We ran GGA-PBE on TiGaAl2Sb4 (space group P-4m2) and found that its calculated E_gap is 0.0 eV.
When a 2D sheet of molybdenum ditelluride (two monolayers stacked with a 180° twist, tellurium above tellurium) is calculated with LDA, the calculated E_gap is 1.1 eV.
When germanium carbide (space group P-6m2) is calculated with LAK, the calculated E_gap is 1.8 eV.
When a sheet of WSSe (two layers, parallel, S over W) is calculated with HSE06@PBE, the calculated E_gap is 1.6 eV.
When MgVAsP (space group P-3m1) (4/4 superlattice) is calculated with GGA-PBE, the calculated E_gap is 0.0 eV.
When a 2D sheet of Bi2Te2S is calculated with HSE06@PBE, the calculated E_gap is 1.4 eV.
When Ru2ZnGe (space group P4/mmm) is calculated with BLYP, the calculated E_gap is 0.0 eV.
When CdHgZn2Te4 (space group P3m1) (1 + 1 superlattice) is calculated with GGA-PBEsol, the calculated E_gap is 0.3 eV.
We ran HSE06@PBE on CsRbO2 (space group Pmmn) (1/1 superlattice) and found that its calculated E_gap is 3.5 eV.
When Hf2CoP (space group P21/m) is calculated with GGA-PBE, the calculated E_gap is 0.0 eV.
We ran LDA on EuTl2 (space group P63/mmc) and found that its calculated E_gap is 0.0 eV.
We ran HSE on a 2D sheet of BiSbSTe2 and found that its calculated E_gap is 1.2 eV.
When rutile WO2 (space group P42/mnm) is calculated with GGA-PBE, the calculated E_gap is 0.0 eV.
We ran PBE+D3(BJ) on a sheet of PtSSe (two layers, parallel, Se over S) and found that its calculated E_gap is 0.9 eV.
We ran GGA-PBE on Sn2S2SeTe (space group Pm) and found that its calculated E_gap is 0.0 eV.
When a sheet of Al2PbGeI2 (two layers, parallel, I over I) is calculated with PBE+D3(BJ), the calculated E_gap is 0.0 eV.